C18H26CuN4O8S2 (space group P-1) by r2SCAN+rVV10 → electron band mass 35.00 m0
rhombohedral RbTl₂VCl₆ (space group R3̄) by r2SCAN+U+rVV10 → average volume per atom 29.3 Å³ per atom